| Crystal | Symmetry | Case | Functional | Remark | Result |
|---|---|---|---|---|---|
| 4H-SiC | - | Ti interstitial defect (Ti$_{\mathrm{i}}$), energetically preferred configuration in each charge state | HSE06 | not checked against measurements | (+2/+1) charge transition level above the VBM at -1.5% hydrostatic volume change 1.852 eV; (+2/+1) charge transition level above the VBM at +1.5% hydrostatic volume change 1.854 eV; Fermi level above E$_{V}$ at which the stable charge state changes between +2 and +1, with -2% biaxial strain in the (001) plane 1.858 eV; Fermi level above E$_{V}$ at which the stable charge state changes between +2 and +1, with +2% biaxial strain in the (001) plane 1.674 eV; ε(+2/+1) − E$_{VBM}$ for the lowest-energy orientation under [100] uniaxial stress at -1% strain 1.802 eV; ε(+2/+1) − E$_{VBM}$ for the lowest-energy orientation under [100] uniaxial stress at +1% strain 1.799 eV |
| α-cristobalite SiO$_{2}$(101) slab with single (Q3) silanols at a coverage of 4.9 nm⁻² | - | Si atom (in H3O3Si; bonded to 2 H and O, and to O of the surface) of the adsorbed product of the step O-SiH3* + O3 → O-SiH2(OOOH)* (earlier: SiH3(NiPr2) binds at O-H and loses NiPr2 as HNiPr2), surface coverage 0.61 nm⁻² | HSE06 ΔSCF on r²SCAN+rVV10 geometries | its lab check passed, but had no case like this; the product may have lower forms | Si 2p3/2 binding energy (referenced to the vacuum level of the adsorbate-free surface, calibrated to one measured line) 107.89 eV; Si 2p3/2 chemical shift referenced to the substrate's own Si 2p3/2 line -0.80 eV |
| AlTi | P4/mmm | B at a vacancy trap on the Ti sublattice, 4 Ti and 8 Al around the boron atom | r2SCAN | run without spin, though r2SCAN would give the crystal moments | nearest B–Ti separation 2.52 Å; nearest B–Al separation 2.80 Å; distance from B to the nearest ideal Ti lattice site (vacant) 0.07 Å |
| the gas-phase dissociative electron attachment e⁻ + WF2 → WF + F⁻ | - | - | CCSD(T)//ωB97X-D3(BJ) | not checked against measurements; a ground state's spin is unsure | 0 K thermochemical threshold energy 3.05 eV |